## SrHgAs2O7 (P-1, triclinic)
r2SCAN, of the electrons alone, at long wavelengths results
refraction index: 1.879
n_max − n_min: 0.083

## ScTiNCl2 (P3m1, trigonal)
r2SCAN+rVV10 results
net magnetic moment μ: 0.00 μ_B/atom